Simulation summary

When In3GaSeS3 [Pm] (-1% biaxial strain in the (001) plane) is calculated with TASK, the calculated electronic band gap is 2.59 eV.
We ran HISS on Mo3WO12 [Cm] (+2.4% biaxial strain in the (001) plane, other dimensions held) and found that its calculated electronic band gap is 3.40 eV.
We ran sX-LDA on PbHgS₂ [No. 164] and found that its calculated electronic band gap is 0.30 eV.
When unstrained YN (Fm-3m) is measured, the band gap is 1.5 eV. When rocksalt yttrium nitride (ε_[001] = +1.5%, uniaxial) is calculated with HISS, the calculated electronic band gap is 1.59 eV.
When MgCd₃S₄ [No. 160] (-3% (101̄0) biaxial strain) is calculated with HISS, the calculated electronic band gap is 2.92 eV.
We ran DFT (LDA) on VMoPd [No. 129] and found that its calculated electronic band gap is 0.00 eV.
Measurements on unstrained InGaZnO4 (phase not stated) find a band gap of 3.4 eV. We ran hybrid DFT (HSE06) on InGaZnO₄ (IGZO) [No. 160] (ε_[11̄00] = -0.75%, uniaxial) and found that its calculated electronic band gap is 2.99 eV.
We ran HSEsol on CuBC4N4 [P-43m] (-4.5% uniaxial strain along [001], other dimensions held) and found that its calculated electronic band gap is 4.89 eV.
When Al₂AsSb [No. 156] (pressurized to 1 GPa) is calculated with DFT (PBEsol), the calculated electronic band gap is 0.35 eV.
We ran hybrid DFT (HSE06) on InAl₇N₅AsP₂ [No. 6] and found that its calculated electronic band gap is 0.35 eV.
In the lab, CuBr (F-43m) at ambient pressure shows a band gap of 3.08 eV (direct). When gamma-copper(I) bromide (pressurized to 0.5 GPa) is calculated with hybrid DFT (HSE06), the calculated electronic band gap is 2.14 eV.
When In₁₀PN [No. 10] is calculated with hybrid DFT (HSE06), the calculated electronic band gap is 0.00 eV.